{"compound": "Ag15MgCd8AlGe7Se32", "space_group": "P1, #1", "method": "HSEsol", "ρ [g cm⁻³]": 5.66, "formation energy with respect to competing phases [meV/atom]": 7}
{"compound": "HfV3MoOs", "space_group": "R3m, #160", "method": "r2SCAN", "ρ [g cm⁻³]": 11.21, "formation energy with respect to competing phases [meV/atom]": 94, "cohesion energy [eV atom⁻¹]": 5.95, "electronic density of states at the Fermi level N(EF) [per eV per atom]": 0.69}
{"compound": "Li11N4H", "space_group": "P6_3mc, #186", "method": "r2SCAN", "ρ [g cm⁻³]": 1.61, "formation energy with respect to competing phases [meV/atom]": 27, "cohesion energy [eV atom⁻¹]": 2.88}
{"compound": "CsZr9Se12", "space_group": "P-62m", "system": "no spin", "method": "r2SCAN", "ρ [g cm⁻³]": 5.54, "cohesion energy [eV atom⁻¹]": 5.27, "electronic density of states at the Fermi level N(EF) [per eV per atom]": 1.017}
{"compound": "Mo3AlB8", "space_group": "P6/mmm", "method": "r2SCAN", "ρ [g cm⁻³]": 6.47, "formation energy with respect to competing phases [meV/atom]": 135, "cohesion energy [eV atom⁻¹]": 6.05, "electronic density of states at the Fermi level N(EF) [per eV per atom]": 0.25}
{"compound": "ThCu", "space_group": "Cmcm, #63", "method": "r2SCAN", "ρ [g cm⁻³]": 10.82, "formation energy with respect to competing phases [meV/atom]": 22, "cohesion energy [eV atom⁻¹]": 5.03, "electronic density of states at the Fermi level N(EF) [per eV per atom]": 1.14}
{"compound": "ZrTa2SnN", "space_group": "P4/nmm, #129", "method": "r2SCAN", "ρ [g cm⁻³]": 11.64, "formation energy with respect to competing phases [meV/atom]": 153, "cohesion energy [eV atom⁻¹]": 6.60, "electronic density of states at the Fermi level N(EF) [per eV per atom]": 0.35}
{"compound": "Sc7Ni3Zn2", "space_group": "C2/m", "method": "r2SCAN", "ρ [g cm⁻³]": 4.81, "formation energy with respect to competing phases [meV/atom]": 61, "cohesion energy [eV atom⁻¹]": 4.08, "electronic density of states at the Fermi level N(EF) [per eV per atom]": 0.66}